Calculated properties

Formula, Symmetry, Case, Method, Remark, Result
Ru₂RhCoAl₄, #166, "neutral Al antisite on the Rh site, 32-site supercell", LDA, -, density of states within about 0.4 eV of the Fermi level 0.351 states/eV per atom
Sc₂InGaO₆, #148, -, PBEsol, -, shear modulus (Hill average) 66.94 GPa; Young's modulus (Hill average) 174.2 GPa; elastic constant C11 286.9 GPa; elastic constant C12 132.6 GPa; elastic constant C13 77.89 GPa; elastic constant C33 201.6 GPa
Au₇In₆Sn₂, #146, "Ge replacing In (11-fold site), 1/12 substitution", r2SCAN+SOC, doubtful: it includes the strain energy of another functional's geometry, substitution energy 0.53 eV
CaNiIn2, -, "(001) film, about 8 Å thick, with Cd for the outermost In", vdW-DF3-opt2, -, density of states within about 0.2 eV of the Fermi level 0.541 states/eV per atom